Computed values

CoPt3 (Pm-3m, #221), Be incorporated on the Co sublattice, 1 out of 8 / DFT (r2SCAN) / density of states within about 0.4 eV of the Fermi energy 0.789 states/eV per atom / electron spin polarization in an energy window around EF -16.49 % / largest single-site spin moment (m_max) 2.277 μB
Y2Zn3 (Cmcm, #63) / DFT (PBEsol) / density of states within about 0.4 eV of the Fermi energy 0.900 states/eV per atom
Pt3S2Se2Te2 (P3m1, #156), N incorporated on the S sublattice (site 2 of 2), 1 out of 8 / r²SCAN+SOC / density of states within about 0.4 eV of the Fermi energy 0.248 states/eV per atom
A15 PdV3, Hf incorporated on the Pd sublattice, 1 out of 8 / DFT (r2SCAN) / density of states within about 0.4 eV of the Fermi energy 1.173 states/eV per atom
copper(II) aluminate spinel, Ir incorporated on the Al sublattice, 25% Ir-doped / r²SCAN+D3(BJ) (remark: doubtful: the cells may differ in a second way, such as a distortion that only some of them made, so their differences needn't come from the stated change) / density of states within about 0.4 eV of the Fermi energy 0.342 states/eV per atom
Sr2Pd3AgBi4 (P-4m2), neutral Sr vacancy, 30-atom cell / HSEsol / density of states within about 0.4 eV of the Fermi energy 0.409 states/eV per atom
Ag2Br6Mo, neutral Ag-on-Mo antisite defect in a sheet, 36-atom supercell / DFT (PBEsol) / density of states within about 0.4 eV of the Fermi energy 0.657 states/eV per atom / electron spin polarization in an energy window around EF 42.43 % / M_tot per cell 3.013 μB / largest single-site spin moment (m_max) 1.460 μB
Ta6TiW5 (Immm, #71), neutral Ta vacancy (next to 1 Ti and 7 W), 24-atom supercell / DFT (PBEsol) / density of states within about 0.4 eV of the Fermi energy 0.966 states/eV per atom